Simulation summary

When a Si dangling bond (backed by three Si, a centre of the Pb family) with N in place of the Si near the interface of SiO2 on fully strained Si0.75Ge0.25(110) (a∥ = a_Si) (0.8 Å from interface 2 on the Si0.75Ge0.25 side) is calculated with HISS (remark: one site in one model; not checked against measurements), the passivation reaction energy (negative if exothermic) exchanging atoms with N2 molecules and Si (Fermi level at mid-gap of Si0.75Ge0.25) is -1.54 eV.